{"formula": "orthorhombic SnBe2SiSbAs3", "sg": "P222_1, #17", "xc": "r2SCAN+rVV10", "shear modulus [GPa]": 49, "Young's modulus [GPa]": 120}
{"formula": "triclinic Na3H5Se4O16", "sg": "P-1, #2", "xc": "r2SCAN meta-GGA", "computed band gap [eV]": 4.55}
{"formula": "tetragonal GaCaN", "sg": "P4/nmm, #129", "xc": "r2SCAN+rVV10", "density [g/cm³]": 4.37, "energy above competing phases [meV/atom]": -9, "cohesive energy [eV/atom]": 4.25, "states at Fermi level [per eV per atom]": 0.14, "experiment": "GaCaN (phase not stated): density = 4.29 g/cm³ (tetragonal)"}
{"formula": "rhombohedral Mo8RuMg23O48", "sg": "R3, #146", "xc": "HSE06 hybrid DFT", "computed band gap with spin-orbit coupling [eV]": 2.43, "energy above competing phases [meV/atom]": 72}
{"formula": "orthorhombic VMgO3", "sg": "Cmcm, #63", "xc": "r2SCAN+U", "remark": "the magnetic order is undecided", "net magnetic moment [μB/atom]": 0.00}
{"formula": "monoclinic AuCu11Sr3RbO16", "sg": "Cm, #8", "xc": "HSE06 hybrid DFT", "largest atomic moment [μB]": 0.70, "magnetisation [T]": 0.03, "lead of parallel spins over the best other order [meV per magnetic atom]": -99}
{"formula": "tetragonal AlGaRe2Si2", "sg": "P4mm, #99", "xc": "r2SCAN, under hydrostatic pressure", "bulk modulus under hydrostatic pressure [GPa]": 223}
{"formula": "tetragonal CuLiNaRbTe2", "sg": "P4mm, #99", "xc": "HSE06+D3", "net magnetic moment [μB/atom]": 0.00}